DFT results

HISS+SOC predicts that Ba2Al4Si3Sn in P-4m2 has a density of states within about 0.2 eV of the Fermi level of 0.299 states/eV per atom.
r2SCAN-L gives SnP in R3m, No. 160 a density of states within about 0.2 eV of the Fermi level of 0.038 states/eV per atom.
HSE gives La2PtS in R-3m, No. 166 a density of states within about 0.2 eV of the Fermi level of 0.555 states/eV per atom and a mean Fermi velocity of 2.797 10⁵ m/s.
GGA-PBEsol gives rock-salt InN (-1.5% uniaxial strain along [110]) a density of states within about 0.2 eV of the Fermi level of 0.013 states/eV per atom, an energy relative to the unstrained cell of 2.475 meV/atom and a uniaxial stress, positive in tension of -4.269 GPa.
GGA-PBEsol gives ordered Mg0.2Cd0.8O in I4/m, No. 87 (-2% biaxial strain in the (100) plane) a density of states within about 0.2 eV of the Fermi level of 0.090 states/eV per atom and a mean in-plane stress, positive in tension of -4.636 GPa.
HSE gives ScAgZnAl in F-43m, No. 216 (+2% biaxial strain in the (001) plane) (remark: doubtful: the average over energy may be far from the value at the Fermi level itself, and can even change the other way) a density of states within about 0.2 eV of the Fermi level of 0.280 states/eV per atom.
LDA predicts that ordered BaCd2PSb0.5As0.5 in I4mm, No. 107 (on the lattice of Ba2Ca4P2SbAs) has a density of states within about 0.2 eV of the Fermi level of 0.353 states/eV per atom.
r²SCAN predicts that GaAl3N3Bi in P3m1, No. 156 has a density of states within about 0.2 eV of the Fermi level of 0.143 states/eV per atom.
r²SCAN gives TaVC in Cm, No. 8 a density of states within about 0.2 eV of the Fermi level of 0.426 states/eV per atom.
vdW-DF-cx predicts that TaTiC in Pmmn, No. 59 has a density of states within about 0.2 eV of the Fermi level of 0.600 states/eV per atom.
mTASK gives Ag2HgSbTe4 in I-42m, No. 121 a density of states within about 0.2 eV of the Fermi level of 0.395 states/eV per atom.
TPSS predicts that AuAg2In in Pmmm, No. 47 has a density of states within about 0.2 eV of the Fermi level of 0.283 states/eV per atom and a mean Fermi velocity of 12.25 10⁵ m/s.
HSE gives CoNi2Ga3 in P4/mmm, No. 123 a density of states within about 0.2 eV of the Fermi level of 0.242 states/eV per atom.
r2SCAN-L gives AgCuSn in P-6m2, No. 187 (on the lattice of AgCuGa) a density of states within about 0.2 eV of the Fermi level of 0.237 states/eV per atom and a mean Fermi velocity of 9.463 10⁵ m/s.
HSE gives V5Al in Cmmm, No. 65 a density of states within about 0.2 eV of the Fermi level of 0.568 states/eV per atom.
optB88-vdW gives SrAgGe3 in I4mm a density of states within about 0.2 eV of the Fermi level of 0.285 states/eV per atom.